amorphous Hf83Al17 oxynitride with 5% N / r²SCAN+rVV10 (remark: a learned potential made the glass; this method failed its lab check; its conductivities tend to be low) / Allen–Feldman κ at 600 K: 1.01 W m⁻¹ K⁻¹